Calculated properties

formula; symmetry; case; method; remark; result
As-for-Si substitution at a Si dangling bond whose Si is back-bonded to two C and one N, near the nitrided SiO₂/4H-SiC(112̄0) interface; -; site 0.7 Å into 4H-SiC from slab interface 2; HISS; "one site in one model; the same calculation in HSE06 missed its lab check"; position of the +1/0 charge transition level relative to the valence-band maximum of 4H-SiC 0.21 eV
three-coordinated Si defect (2 × Si, 1 × O neighbors) near the interface of Si(001) with HfO₂; -; 0.4 Å into the Si from interface 1, the upper (001) face of Si against HfO2, total charge 0, reaction: Si-F + H2O → Si-OH + HF; r2SCAN+rVV10; "one path at one site in one model; an end point may not be fully relaxed; more than one step, with one saddle converged; not checked against measurements"; transition-state energy E_TS referenced to the isolated neutral passivated dangling bond and H₂O(g) 0.40 eV
anatase TiO2; I41/amd; Ni on Ti's site, charge +1, spin 1/2, about Cs symmetry, nucleus: Ti with 6 O at 1.87 to 2.39 Å, 2.39 Å from the atom with the most spin; DD-PBE0 on HSE06 geometries; "hardly checked against measurements for such a metal; a lower, rearranged state exists"; "A_iso(⁴⁷Ti) 1.27 MHz; ⁴⁷Ti anisotropic hyperfine coupling b (A∥ = a + 2b) 0.02 MHz"
monoclinic ZrO2; P21/c; F on O's site next to Mg on Zr's site, charge 0, spin 1/2, on the O site with 3 Zr at a mean 2.09 Å, about C1 symmetry, nucleus: O with 1 Mg at 2.18 Å and 2 Zr at 2.20 to 2.25 Å, with the most spin; r2SCAN on HSE06 geometries; "this charge is never the stable one; in a test radical the isotropic part was over 25% off the all-electron value"; "¹⁷O hyperfine coupling (A_xx + A_yy + A_zz)/3 -90.5 MHz; anisotropic ¹⁷O hyperfine coupling constant b (A∥ = a + 2b) -118 MHz"
cubic Y2O3; Ia-3; N migration by the vacancy mechanism, path: the lowest for long-range travel, on O's site, paired with a vacancy of O, charge -1; r2SCAN; not checked against measurements; activation energy for migration 2.10 eV
reaction Si3H8* → SiH3SiH2* + SiH3* on Ru/Si-terminated CsCl-type RuSi(110) precovered with 3.1 PF3 per nm²; -; surface cell area 0.97 nm²; rev-vdW-DF2; "this method missed its lab check on clean surfaces' barriers; an adsorbate has partly split; the saddle has no imaginary mode on a rigid slab; the barrier may be too low, as DFT didn't follow the whole path"; reverse barrier referenced to the products adsorbed separately 2.13 eV
H-adsorbed GaN(101̄0) (θ = 6.1 H/nm², initially adsorbate-free surface); -; 0.99 nm² surface cell; r2SCAN+rVV10; -; "mean Bader charge before modification of surface N bonded to 1 H of the added atoms -1.59 e; mean Bader charge of surface N bonded to 1 added H, after modification -1.49 e; mean N–Ga back-bond length before modification, for back bonds that stay intact, surface N bonded to 1 of the added H 1.858 Å; average length of the unbroken N–Ga back bonds after surface modification, for surface N atoms with 1 added H attached 1.950 Å"
a Ga dangling bond (backed by three N) with added NH2 near the interface of SiO2 on the polar faces of Al0.25Ga0.75N; -; 0.6 Å into the Al0.25Ga0.75N from interface 1, the metal face, (0001), of Al0.25Ga0.75N against SiO2; HSE06; "one site in one model; its depth differs with its charge"; "net spin moment, q = +1 1 μB; highest Hirshfeld atomic spin density, on N, q = +1 0.71 μB"
the aqueous cleavage of the Sn-O bond of Sn(OH)3-OSn(OH)2CH3 (a cluster model of a tin-oxo resist) by OH⁻; -; 3 further explicit waters, etchant at 1 mol/L, hydrolysis; ωB97M-V/SMD//B3LYP-D4; "this method missed its lab check; the change with temperature is unreliable; the metal has fewer neighbors than in many solids, so may react far more easily than its film; the metal may hold too few waters; ωB97M-V's barriers on metals are below measured ones; forms with a further bridge, which can be much lower, were left out"; "overall free-energy barrier ΔG‡ (80 °C, largest climb from the reactants or any earlier minimum) 36.8 kJ/mol; log10(k_Eyring/s⁻¹) per bond at 80 °C with 1 mol/L etchant 7.4"
metal-ferroelectric-metal stack of (001)-oriented P4mm BaTiO₃ and Pt(001) electrodes at zero bias; -; BaO-terminated, 17 cation planes thick, fcc Pt electrodes lattice-matched to the film, sharp monodomain model, top interface's terminal cations fully replaced by Ca, P pointing down, away from the top interface; LDA on r2SCAN+rVV10 geometries; not checked against measurements; Φ_n(top interface) − Φ_n(stoichiometric top interface) 0.29 eV
the reaction CH2CHCH2* → CH2CHCH* + H* on Al/Cu-terminated θ-CuAl2(101); -; -; harmonic transition-state theory on optB88-vdW//rev-vdW-DF2; the same calculation in rev-vdW-DF2 missed its lab check on barriers; common logarithm of the rate constant of the back reaction in s⁻¹ per site, at 300 °C and unit coverages 4.0
P21/c monoclinic phase of HfO₂ with Sr dopants on 6.25% of cation sites and W co-dopants on 6.25%; -; fully relaxed, single Hf₂₈Sr₂W₂O₆₄ SQS; HSE06; not checked against measurements; "short lattice constant of the pseudocubic cell 5.155 Å; median of the three pseudocubic lattice parameters 5.191 Å; largest pseudocubic lattice parameter 5.333 Å"
Ni₂Al₃; P3̄m1, No. 164; vacancy-assisted tungsten migration, substituting for Ni, as a complex with a vacant Ni site; PBEsol on r2SCAN geometries; "not checked against measurements; an upper bound; activation energies built on it missed their lab check"; "migration energy in the (001) plane 2.43 eV; upper bound on the 3D migration barrier 3.15 eV; highest saddle-point energy for solute jumps, relative to the most stable solute–vacancy pair 2.12 eV"
InGaZnO₄ (indium gallium zinc oxide); -; knocked-on oxygen atom, layered, Ga/Zn ordered, cell edges b < a < c, bound to 1 Ga and 3 In, 182 atoms in the cell, 0 K, PKA direction some 3° off [100] (62° from the nearest bond direction), aimed 0.9 Å wide of the In atom 3.9 Å ahead, one 14.3 eV recoil trajectory; HSE06 on r2SCAN geometries; "not checked against measurements; may depend on the k-points and the cell's size"; stored defect energy after relaxation 6.46 eV
zinc-blende ZnSe; F-43m; Gd on Zn's site; DD-RSH-CAM + a hydrogenic model with r2SCAN's band mass; "this method missed its lab check; 4f levels left out"; "(+/0) charge transition level above the VBM 3.06 eV; (+/0) charge transition level below the CBM 0.02 eV"
IrAl; Pm3̄m, No. 221; randomly distributed Ti_Al substitutional defects, 6% of Al sites, equivalent to 2.8 per 100 total lattice sites; PBEsol; -; "density 13.6 g/cc; ΔV/V_0 vs. the defect-free crystal with equal site count (uncertainty ≥ 0.5 percentage points) 0.7 %"
the aqueous reaction H2O2 + H16GeOSi9 (SMILES O[Si]12[SiH2][SiH]3[SiH2][SiH]([SiH2][SiH]([SiH2]3)[GeH2]1)[SiH2]2) → H2O + H16GeO2Si9 (SMILES O[Si]12[O][GeH2][SiH]3[SiH2][SiH]([SiH2][SiH]([SiH2]3)[SiH2]1)[SiH2]2); -; undissociated molecules at 1 mol/L in pure water, no explicit solvent; LC-ωPBE-D3(BJ)/SMD//B3LYP-D4; checked against only a few measurements; Gibbs free energy change for the reaction at 25 °C -418.4 kJ/mol
zinc-blende SiGe; F-43m; vanadium (V, which isn't a vacancy) on Si's site, an ordered alloy, charge -1, spin 1, about Td symmetry, nucleus: Si with 4 Ge at 2.39 to 2.41 Å, 3.94 Å from the atom with the most spin, mean of 12 alike; r2SCAN on HSE06 geometries; -; atomic spin population (Voronoi partitioning) 0.003 electrons
Cl-passivated Ge(110); -; "reaction BH3(g) + Cl* → BH2* + HCl(g) (exchange with a surface group; the two bonds swap partners) at a surface Ge atom, 1.36 nm² surface cell"; rev-vdW-DF2//r2SCAN+rVV10; "not checked against measurements; includes the strain of a crowded layer"; "ΔE_ads before reaction (negative if bound) -0.29 eV; energy of reaction between isolated reactants and isolated products -0.38 eV"
BCl₃ on hydroxylated MgO(111) with a bridging-OH density of 13.1 per nm²; -; adsorbed without dissociation, 1.09/nm²; RPBE-D3//r2SCAN+rVV10; "not checked against measurements; a bond of the surface opens"; E_ads (negative for stable adsorption) -1.86 eV
Si(111)-2×2 with adatoms plus rest atoms, clean; -; Cl atom (bonded to Si of the surface) of reacted SiCl4 (split into Cl3Si (on Si) and Cl (on Si)), coverage = 0.65/nm2; r2SCAN+rVV10; "the real surface's full reconstruction is left out; other products may be lower"; "Cl–Si(surf) bond length 2.07 Å; z coordinate relative to the highest non-hydrogen atom of the slab without adsorbate 2.3 Å"
cubic boron monoarsenide; F4̄3m, No. 216; Be_B–Hᵢ pair, energetically preferred configuration in each charge state; r2SCAN; not checked against measurements; "relaxation volume ΔV_rel of the 0 charge state 9.5 Å^3; (dE_f/dε_∥)_min over orientations, (001) biaxial strain, tension positive, q = 0 -132 meV/%; maximum dE_f/dε over defect orientations for biaxial tensile strain in the (001) plane, charge state 0 -120 meV/%; strain derivative of the defect formation energy for uniaxial stress along [110] (tensile strain positive), charge state 0, minimum over defect orientations -72 meV/%; highest slope of formation energy vs. tensile strain among defect orientations, uniaxial stress along [110], charge 0 -46 meV/%"
ordered In₀.₂₅Al₀.₇₅As; P4̄3m, No. 215; N_As defect, chemically ordered alloy; r2SCAN; -; "shortest N–Al separation, defect charge -2 1.86 Å; off-center distance of the N dopant, charge state -2 0.57 Å"
initially bare TiN(100), then modified (added O: 8.4 per nm²); -; recoil ejection of N from the surface, kick along the outward normal to the N atom, which has 3 N-Ti bonds to the surface and lies 2.26 Å below the highest atom, 0.71 nm² cell at 0 K, one trajectory after a recoil of 10.14 eV; r2SCAN molecular dynamics; -; "magnetic moment from the spin density inside the N's atomic spheres at a simulation time of 93.38 fs 1.81 μB; magnetic moment from the spin density inside the N's atomic spheres at a simulation time of 118.64 fs 1.89 μB; magnetic moment from the spin density inside the N's atomic spheres at a simulation time of 138.29 fs 1.91 μB; magnetic moment from the spin density inside the N's atomic spheres at a simulation time of 157.94 fs 1.92 μB"